Calculated properties

bare TiN(100), ordered monolayer of the thiol C11H22S (R-SH → RS* + ½ H2, R = undec-10-enyl); rev-vdW-DF2 (remark: not checked against measurements; a small difference, which magnifies errors); reaction energy per added molecule (on going from 3.20 to 3.74 per nm², negative if favourable): -1.6 eV; reaction energy per added molecule (on going from 3.74 to 4.48 per nm², negative if favourable): -2.2 eV
bare RuO2(110), ordered monolayer of the amine C6H7N (R-NH2 → RNH2*, R = phenyl); BEEF-vdW on rev-vdW-DF2 geometries (remark: not checked against measurements; r2SCAN+rVV10's magnetism here may be an artefact; a small difference, which magnifies errors; at one density or more, without spin, though the layer may be magnetic); reaction energy per added molecule (on going from 2.55 to 3.40 per nm², negative if favourable): -0.8 eV; reaction energy per added molecule (on going from 3.40 to 5.10 per nm², negative if favourable): 0.6 eV
bare (10-10) surface of GaN, ordered monolayer of the thiol C6H6S (R-SH → RS* + H*, R = phenyl, H* on a surface anion); optB88-vdW on rev-vdW-DF2 geometries (remark: not checked against measurements; a small difference, which magnifies errors); reaction energy per added molecule (on going from 2.43 to 3.04 per nm², negative if favourable): -2.4 eV; reaction energy per added molecule (on going from 3.04 to 4.06 per nm², negative if favourable): -3.0 eV
Pt(111) (clean surface), ordered monolayer of the alcohol C12H26O (R-OH → RO* + ½ H2, R = dodecyl); optB88-vdW on rev-vdW-DF2 geometries (remark: not checked against measurements; a small difference, which magnifies errors); reaction energy per added molecule (on going from 3.75 to 4.28 per nm², negative if favourable): -0.5 eV; reaction energy per added molecule (on going from 4.28 to 5.00 per nm², negative if favourable): -0.9 eV